Simulation summary

amorphous InGaZnO4 (cooled at 270 K/ps), Zn atom (bonded to 4 O; 3.87 Å from the defect) at an O vacancy (charge 0; the missing O was bonded to 1 In and 2 Zn; nearest metals Zn at 1.7 Å, Zn at 1.7 Å, In at 2.5 Å, Ga at 3.6 Å and Zn at 3.6 Å) | r2SCAN meta-GGA (remark: not checked against measurements; a learned potential made the glass; with the core hole its sign may differ) | initial-state Zn 1s binding-energy shift (relative to its element's mean in the defect-free film) -0.41 eV | initial-state Zn 1s binding-energy shift (relative to the same atom without the defect) -0.18 eV